r2SCAN+U run on LiCo₂F₆ (space group C2, no. 5) finished: formation energy = -2.4 eV per atom
r2SCAN+rVV10 run on Cs2PtI6 (space group Fm-3m) finished: formation energy = -1.0 eV per atom
r2SCAN run on Ni₂ScS₄ (space group C2/m, no. 12) finished: formation energy = -1.0 eV per atom
r2SCAN+U+rVV10 run on V₂WO₇ (space group P2₁, no. 4) finished: formation energy = -2.3 eV per atom
r2SCAN run on Cr₅C₂Se (space group R3̄m, no. 166) finished: formation energy = 0.0 eV per atom
r2SCAN+rVV10 run on Mo3S7 (space group P-1) finished: formation energy = -0.9 eV per atom
r2SCAN+U run on FeO (ferrous oxide) (space group I4₁/acd, no. 142) finished: formation energy = -1.4 eV per atom [measured: FeO (Fm-3m): formation enthalpy -272 kJ/mol, or -1.41 eV/atom]
r2SCAN run on Ba₃MoOSe₄ (space group P1̄, no. 2) finished: formation energy = -2.0 eV per atom
r2SCAN+rVV10 run on LaSbSe (space group C2/m, no. 12) finished: formation energy = -1.8 eV per atom
r2SCAN run on Nb5Ge3 (space group I4/mcm), no spin finished: formation energy = -0.5 eV per atom
r2SCAN+rVV10 run on Ga₃CrTe₆ (space group R3̄m, no. 166) finished: formation energy = -0.3 eV per atom
r2SCAN run on Ba₃RhSe₅ (space group P2₁, no. 4) finished: formation energy = -1.7 eV per atom
r2SCAN run on K₂Hg₂O₂(O₂) (space group Cmmm, no. 65) finished: formation energy = -0.8 eV per atom
r2SCAN run on Mg₂CrAu (space group C2/m, no. 12) finished: formation energy = -0.3 eV per atom
r2SCAN run on Ca2C (space group C2/m), no spin finished: formation energy = -0.1 eV per atom
r2SCAN+rVV10 run on hexagonal Cr5Si3 (space group P63/mcm) finished: formation energy = -0.2 eV per atom [measured: Cr5Si3 (I4/mcm): formation enthalpy -270 kJ/mol]